DFT results

compound; symmetry; system; functional; remark; (0/−1) charge transition level above the VBM [eV]; (0/−1) charge transition level below the CBM [eV]
cuprous oxide; Pn3̄m, No. 224; V_Cu; hybrid DFT (HSE06); the host may rearrange around v_Cu(0); 0.32; 1.71